1. ordered Zn0.5Cd0.5S (space group P-4m2): PBE θ_D^el 274.3 K
2. CoCuSi2 (space group Pmn21), (010) surface, 10.4 Å film: PW91 (remark: doubtful: it includes the strain energy of another functional's geometry) surface energy σ 1.80 J/m²